Q: What does PET-OMAD-S+D3(BJ) (machine-learned potential) give for LiBaGaP2 (C2/m)?
A: The cell volume per atom is 20.4 Å³ per atom.

Q: What does PBEsol give for a carbon-on-germanium substitution (site 2 of 8) in Ge2Si (P1, triclinic) (1 out of 16)?
A: The calculated gap between the highest occupied and lowest unoccupied levels is 0.000 eV.

Q: What does HSE06 give for a neutral vacancy on the iridium sublattice (site 1 of 4) in PtIr9W2 (P4/mmm, tetragonal) (cell size N_atoms = 48)?
A: The density of states N(E) averaged over approximately E_F ± 0.4 eV is 0.464 states/eV per atom.

Q: What does PBEsol give for BaCaRuAlO6 (F-43m) (remark: not the ground state)?
A: The calculated energy band gap is 0.00 eV.

Q: What does HSE06 give for a (100) film of Ca2MgPt2 (about 9 Å thick) (remark: doubtful)?
A: The density of states N(E) averaged over approximately E_F ± 0.2 eV is 0.357 states/eV per atom.

Task: estimate the r2SCAN result for Mg substituting for Cd (site 2 of 2) in Cd3Hg2Se5 (Cm) (1 in 9).
Answer: lattice parameter a 7.513 angstrom, b-axis length 21.73 angstrom, lattice parameter c 4.348 angstrom, average of the 4 shortest interatomic distances from the doping site 2.583 angstrom and per-atom volume change ΔV/V_0 -0.610 %

Task: estimate the HSE06 result for the (110) surface of Pd8Si2P (C2/m) (7.7 Å film).
Answer: workfunction 4.50 eV

Q: What does PET-OMAD-S (machine-learned potential) give for VNbTa2O10 (P-4m2, tetragonal)?
A: The transverse wave speed c_T in a polycrystalline solid is 2.909 km s⁻¹ and the Debye temperature from elastic constants is 405.6 K.